Simulation summary

Task: estimate the HSEsol result for tetragonal NaAlPo2 (I4/mcm, tetragonal).
Answer: calculated minimum direct band gap 1.48 eV, ρ 6.40 g/cm^3 and decomposition energy (negative if stable) -47 meV per atom

Task: estimate the HSE06 hybrid DFT result for tetragonal rubidium gold chloride (RbAuCl3) (I4/mmm, tetragonal).
Answer: calculated minimum direct band gap 0.76 eV